Calculated properties

When N migration by the interstitial mechanism in InP (zinc-blende, charge +1, unpaired electrons: 2) is calculated with RPA+ on r²SCAN's orbitals (remark: If the spin changes on the way, to 0 unpaired electrons, the barrier in r2SCAN could be as low as 1.08 eV; If the spin changes on the way, to 0 unpaired electrons, the barrier in HSE06 could be as low as 1.18 eV; r2SCAN's gap at that k-point is only 0.33 eV in one structure, and the RPA is unsure at small gaps), the migration barrier (in all three dimensions) is 1.64 eV.